* Er2Mo3O10(SeO3)2·H2O (P21/m): r2SCAN meta-GGA mean Bader basin volume (Er) 12.4 Å³, mean Bader basin volume (Mo) 9.0 Å³, mean Bader basin volume (H) 1.7 Å³, mean Bader basin volume (Se) 15.1 Å³, mean Bader basin volume (O) 14.5 Å³
* CaLa2Ni2 (No. 127): r2SCAN meta-GGA mean Bader basin volume (Ca) 17.6 Å³, mean Bader basin volume (La) 26.9 Å³, mean Bader basin volume (Ni) 25.7 Å³
* LiPbCrO4 (No. 74): r2SCAN+U mean Bader basin volume (Li) 3.6 Å³, mean Bader basin volume (Pb) 14.2 Å³, mean Bader basin volume (Cr) 7.7 Å³, mean Bader basin volume (O) 15.0 Å³
* CaEu2Al2Ge4 (No. 12): r2SCAN meta-GGA mean Bader basin volume (Ca) 15.5 Å³, mean Bader basin volume (Eu) 20.4 Å³, mean Bader basin volume (Al) 10.0 Å³, mean Bader basin volume (Ge) 32.1 Å³
* K5TlMo4O16 (P2/m): r2SCAN meta-GGA mean Bader basin volume (K) 19.2 Å³, mean Bader basin volume (Tl) 16.1 Å³, mean Bader basin volume (Mo) 10.8 Å³, mean Bader basin volume (O) 16.9 Å³
* Ba12Sr6Ca (No. 148): r2SCAN meta-GGA mean Bader basin volume (Ba) 61.9 Å³, mean Bader basin volume (Sr) 67.8 Å³, mean Bader basin volume (Ca) 71.7 Å³
* Zn3In2Ga4 (No. 69): r2SCAN meta-GGA mean Bader basin volume (Zn) 16.8 Å³, mean Bader basin volume (In) 23.1 Å³, mean Bader basin volume (Ga) 18.9 Å³
* C13H12O6 (P21): r2SCAN+rVV10 mean Bader basin volume (C) 8.4 Å³, mean Bader basin volume (H) 5.9 Å³, mean Bader basin volume (O) 15.0 Å³
* Fr2B12H12 (No. 202): r2SCAN meta-GGA mean Bader basin volume (Fr) 42.3 Å³, mean Bader basin volume (B) 6.7 Å³, mean Bader basin volume (H) 11.8 Å³
* Rb2ZrF6 (No. 164): r2SCAN meta-GGA mean Bader basin volume (Rb) 24.8 Å³, mean Bader basin volume (Zr) 9.8 Å³, mean Bader basin volume (F) 15.9 Å³
* cubic antiperovskite Sr3GeO (Pm-3m): r2SCAN+rVV10 mean Bader basin volume (Sr) 20.1 Å³, mean Bader basin volume (Ge) 50.8 Å³, mean Bader basin volume (O) 15.7 Å³
* Mg2Pd5Bi (No. 139): r2SCAN meta-GGA mean Bader basin volume (Mg) 5.4 Å³, mean Bader basin volume (Pd) 20.2 Å³, mean Bader basin volume (Bi) 19.6 Å³
* Ti4Cr2C3As3 (No. 15): r2SCAN meta-GGA mean Bader basin volume (Ti) 8.8 Å³, mean Bader basin volume (Cr) 9.4 Å³, mean Bader basin volume (C) 12.8 Å³, mean Bader basin volume (As) 20.1 Å³
* Mg2AuZn3 (No. 69): r2SCAN meta-GGA mean Bader basin volume (Mg) 6.1 Å³, mean Bader basin volume (Au) 29.4 Å³, mean Bader basin volume (Zn) 19.6 Å³
* Pd2CuSn (No. 59): r2SCAN meta-GGA mean Bader basin volume (Pd) 16.8 Å³, mean Bader basin volume (Cu) 11.9 Å³, mean Bader basin volume (Sn) 15.9 Å³
* A-site-ordered perovskite HoCu3Fe4O12 (No. 204): r2SCAN+U mean Bader basin volume (Ho) 12.5 Å³, mean Bader basin volume (Cu) 9.2 Å³, mean Bader basin volume (Fe) 7.2 Å³, mean Bader basin volume (O) 10.9 Å³
* CaMg2Zn (No. 63): r2SCAN meta-GGA mean Bader basin volume (Ca) 16.6 Å³, mean Bader basin volume (Mg) 16.9 Å³, mean Bader basin volume (Zn) 46.3 Å³
* VWRu (No. 129): r2SCAN meta-GGA mean Bader basin volume (V) 9.4 Å³, mean Bader basin volume (W) 16.4 Å³, mean Bader basin volume (Ru) 17.1 Å³
* TaW (No. 8): r2SCAN meta-GGA mean Bader basin volume (Ta) 15.5 Å³, mean Bader basin volume (W) 18.2 Å³
* HfNi4Al (F-43m): r2SCAN meta-GGA mean Bader basin volume (Hf) 13.1 Å³, mean Bader basin volume (Ni) 13.1 Å³, mean Bader basin volume (Al) 10.0 Å³
* Ca3Fe2O5Br2 (I4/mmm): r2SCAN+U+rVV10 mean Bader basin volume (Ca) 12.6 Å³, mean Bader basin volume (Fe) 7.6 Å³, mean Bader basin volume (O) 13.1 Å³, mean Bader basin volume (Br) 34.1 Å³
* Nb3SeS3 (P63/m): r2SCAN meta-GGA mean Bader basin volume (Nb) 13.6 Å³, mean Bader basin volume (Se) 21.1 Å³, mean Bader basin volume (S) 24.4 Å³
* La3Mg2Ga9 (No. 71): r2SCAN meta-GGA mean Bader basin volume (La) 23.6 Å³, mean Bader basin volume (Mg) 7.0 Å³, mean Bader basin volume (Ga) 23.3 Å³
* LaY3Au2 (No. 26): r2SCAN meta-GGA mean Bader basin volume (La) 26.3 Å³, mean Bader basin volume (Y) 18.7 Å³, mean Bader basin volume (Au) 41.0 Å³
* Sc4W2In3C3 (No. 15): r2SCAN meta-GGA mean Bader basin volume (Sc) 10.6 Å³, mean Bader basin volume (W) 17.5 Å³, mean Bader basin volume (In) 26.9 Å³, mean Bader basin volume (C) 13.6 Å³
* PrMnB4 (No. 55): r2SCAN meta-GGA mean Bader basin volume (Pr) 16.4 Å³, mean Bader basin volume (Mn) 10.2 Å³, mean Bader basin volume (B) 9.4 Å³
* SrIrPdSi2 (I-4m2): r2SCAN meta-GGA mean Bader basin volume (Sr) 16.9 Å³, mean Bader basin volume (Ir) 23.6 Å³, mean Bader basin volume (Pd) 19.1 Å³, mean Bader basin volume (Si) 15.5 Å³
* BaCa2Ge2 (No. 11): r2SCAN meta-GGA mean Bader basin volume (Ba) 32.4 Å³, mean Bader basin volume (Ca) 16.2 Å³, mean Bader basin volume (Ge) 44.6 Å³
* Pt5SnP (P4/mmm): r2SCAN meta-GGA mean Bader basin volume (Pt) 17.3 Å³, mean Bader basin volume (Sn) 13.9 Å³, mean Bader basin volume (P) 10.8 Å³
* Ir2FeAl (No. 225): r2SCAN meta-GGA mean Bader basin volume (Ir) 20.3 Å³, mean Bader basin volume (Fe) 9.1 Å³, mean Bader basin volume (Al) 4.4 Å³
* Sr2Cu2Al (No. 15): r2SCAN meta-GGA mean Bader basin volume (Sr) 21.7 Å³, mean Bader basin volume (Cu) 28.4 Å³, mean Bader basin volume (Al) 24.2 Å³
* Ge4Sb2Te7 (R-3m): r2SCAN+rVV10 mean Bader basin volume (Ge) 20.1 Å³, mean Bader basin volume (Sb) 25.5 Å³, mean Bader basin volume (Te) 34.6 Å³